DFT results

TmScO2Se [P21/m] by r2SCAN -> volume 16.6 Å³ per atom
SrSnP [P4/nmm, tetragonal] by r2SCAN+rVV10 -> permittivity at 633 nm (ε1) 7.2, permittivity at 633 nm (ε2) 9.6
Tl2Cu2PuSe4 [C2/m] by r2SCAN+rVV10 -> states at the Fermi level per eV per atom of its element (Tl 6s) 0.006, states at the Fermi level per eV per atom of its element (Tl 6p) 0.024, states at the Fermi level per eV per atom of its element (Cu 3d) 0.14, states at the Fermi level per eV per atom of its element (Pu 6d) 0.034, states at the Fermi level per eV per atom of its element (Pu 5f) 2.25, states at the Fermi level per eV per atom of its element (Se 4p) 0.11
TlSr₂ScO₅ [Ima2, orthorhombic] by HSE06 -> calculated band gap 2.38 eV
Ag₆Au₂In [C2/c, monoclinic] by r2SCAN -> mean Bader charge (Ag) 0.03 e, mean Bader charge (Au) -0.44 e, mean Bader charge (In) 0.67 e
Ce₂WMoN₆ [P2₁/c, monoclinic] by r2SCAN -> reflectance (450 nm) 42 %, reflectance (550 nm) 42 %, reflectance (633 nm) 42 %, reflectance (650 nm) 41 %
Fe₂Sc₃B₂N₃ [I4/mmm, tetragonal] by r2SCAN -> interband ε2 (3 eV) 12, interband ε2 (5 eV) 6.5
Fe₃Ni₁₃ [P-6m2, hexagonal] by r2SCAN (remark: metallic, and in good metals electrons carry most of the heat) -> bulk over shear modulus 2.07, longitudinal sound speed 6.22 km/s, transverse sound speed 3.37 km/s, mean sound speed 3.76 km/s, Debye temperature 508 K, minimum lattice thermal conductivity 1.5 W/(m K)
ZrCo₂B₂ [I4/mmm, tetragonal] by r2SCAN -> plasma frequency 5.84 eV, rms Fermi velocity 6.31 ×10⁵ m/s, resistivity times mean free path 9.34 ×10⁻¹⁶ Ω m², lowest plasma frequency 4.72 eV, highest plasma frequency 7.60 eV, resistivity times mean free path along best axis 5.97 ×10⁻¹⁶ Ω m²
Sr₂Au₃Al₄Sn [P-4m2, tetragonal] by r2SCAN -> absorption of a small sphere in water (400 to 700 nm) 20 μm²/μm³, absorption of a small sphere in water (700 to 1350 nm) 6.1 μm²/μm³
SrPa2F11 [Ibam] by r2SCAN -> states at Fermi level with spin-orbit coupling 0.58 per eV per atom
SO₂ [Aea2, orthorhombic] by r2SCAN+rVV10 -> electrons per atom (filled shells, S 3p) 2.2, band centre from the valence band top (filled shells, S 3p) -4.87 eV, electrons per atom (filled shells, O 2p) 4.7, band centre from the valence band top (filled shells, O 2p) -3.12 eV
Ba₃Co₄Ge₄ [I-43m, cubic] by r2SCAN -> absorption of a small sphere in water (400 to 700 nm) 19 μm²/μm³, absorption of a small sphere in water (700 to 1350 nm) 5.4 μm²/μm³
ScNi2Sb [P63/mmc] by HSE06 -> calculated band gap 0.00 eV
SrCaMgAsP [Cmc21] by HSE06 -> calculated band gap 1.77 eV
ordered AgI₀.₇₅Br₀.₂₅ [I-42m, tetragonal] by r2SCAN+rVV10 -> energy of formation -0.27 eV per atom